DFT results

According to r²SCAN, TlPu2F7 in Cmmm has a shortest Pu–F bond length of 2.28 angstrom and a shortest Tl–F bond length of 3.16 angstrom.
According to r²SCAN, Ca4 O9 Ta2 in Pbcn has a shortest Ta–O bond length of 1.87 angstrom and a shortest Ca–O bond length of 2.22 angstrom.
According to r²SCAN, Al1 Au1 Nb6 in Pm-3 has a Nb–Nb nearest-neighbor distance of 2.59 angstrom, a shortest Nb–Al bond length of 2.91 angstrom and a shortest Nb–Au bond length of 2.91 angstrom.
According to r2SCAN+U, F2 Li2 Mn1 O8 P2 V1 in P-1 has a shortest P–O bond length of 1.53 angstrom, a shortest Li–F bond length of 1.87 angstrom, a shortest Mn–O bond length of 1.92 angstrom and a shortest V–F bond length of 1.92 angstrom.
According to r2SCAN+rVV10, As1 Ge3 Te6 in P21/m has a shortest As–Te bond length of 2.64 angstrom, a shortest Ge–Te bond length of 2.68 angstrom and a Te–Te nearest-neighbor distance of 2.86 angstrom.
At the r²SCAN level, B1 Co4 Gd1 in P6/mmm shows a shortest Co–B bond length of 2.05 angstrom, a Co–Co nearest-neighbor distance of 2.42 angstrom and a shortest Gd–Co bond length of 2.91 angstrom.
According to r²SCAN, RuSbAs in Pmn21 has a shortest Ru–As bond length of 2.47 angstrom and a shortest Ru–Sb bond length of 2.64 angstrom.
At the r²SCAN level, CrRh5Pt6 in Immm shows a shortest Rh–Pt bond length of 2.70 angstrom, a Rh–Rh nearest-neighbor distance of 2.71 angstrom and a shortest Cr–Pt bond length of 2.72 angstrom.
According to r2SCAN+U, Cr1 O4 Ta1 in C2/m has a shortest Ta–O bond length of 1.80 angstrom and a shortest Cr–O bond length of 1.91 angstrom.
According to r²SCAN, Ag2 Fe1 Ge1 S4 in I-4 has a shortest Ge–S bond length of 2.24 angstrom, a shortest Fe–S bond length of 2.31 angstrom and a shortest Ag–S bond length of 2.54 angstrom.
At the r²SCAN level, B2 Np1 Rh1 Ru2 in Cmmm shows a shortest Ru–B bond length of 2.17 angstrom, a shortest Rh–B bond length of 2.20 angstrom and a Np–Np nearest-neighbor distance of 2.96 angstrom.
At the r²SCAN level, Li2 Si2 Sr3 in Pbcm shows a shortest Li–Si bond length of 2.72 angstrom and a shortest Sr–Si bond length of 3.15 angstrom.